Computed values

We ran SevenNet-l3i5 (machine-learned potential) on trigonal V2W (No. 164) and found that its E_form is -0.09 eV per atom. We ran GGA-PBEsol on Eu substituting for Sr in Ba2SrIn (P4/mmm) (1 in 8) and found that its density of states within about 0.4 eV of the Fermi energy is 1.189 states/eV per atom, its spin polarization near EF is 8.46 %, its net μ_spin per cell is 7.449 μ_B and its largest atomic spin magnetic moment is 7.206 μ_B. We ran GGA-PBEsol on aluminum incorporated on the gallium sublattice (site 2 of 3) in orthorhombic InGa2As3 (No. 25) (substituted fraction x = 1/8) and found that its energy of substitution is -0.23 eV. We ran GGA-PBEsol on rhombohedral Ga4AlN2P3 (No. 160) and found that its density of states within about 0.2 eV of the Fermi energy is 0.060 states/eV per atom, its modulus of rigidity (Hill average) is 51.79 GPa, its E_Hill is 133.1 GPa, its elastic tensor component C11 is 167.6 GPa, its elastic tensor component C12 is 68.26 GPa and its elastic tensor component C13 is 57.93 GPa. We ran BEEF-vdW on the (100) surface of orthorhombic Hf4RhPd (No. 65) (9.2 Å thick) (remark: doubtful: it includes the strain energy of another functional's geometry) and found that its surface energy per unit area is 1.94 J/m2. When the (001) surface of padmaite (PdBiSe) (9.6 Å thick) is calculated with r²SCAN, the density of states within about 0.2 eV of the Fermi energy is 0.466 states/eV per atom. We ran r²SCAN on the (10-10) surface of rhombohedral MnPtF6 (No. 148) (4.5 Å thick) (remark: not the ground state) and found that its ionization energy is 7.45 eV. We ran r²SCAN on tetragonal Be3Cd12As2Se13 (No. 82) (far configuration) and found that its unit-cell edge length a is 9.296 Å, its lattice parameter c is 18.03 Å and its closest separation of the As atom pair is 6.136 Å.